rubidium dititanate (C2/m, no. 12)
functional: r2SCAN's harmonic phonons
ΔE_g(ZPR) at fixed lattice constants with r²SCAN phonons: -647 meV
band gap renormalization at 300 K (fixed lattice, r2SCAN phonons): -769 meV

CaNbO2N (Pmc21)
functional: r2SCAN's harmonic phonons
ΔE_g(ZPR) at fixed lattice constants with r²SCAN phonons: -406 meV
band gap renormalization at 300 K (fixed lattice, r2SCAN phonons): -495 meV

magnesium indium selenide (Fd-3m, no. 227)
functional: r2SCAN's harmonic phonons
ΔE_g(ZPR) at fixed lattice constants with r²SCAN phonons: -87 meV
band gap renormalization at 300 K (fixed lattice, r2SCAN phonons): -182 meV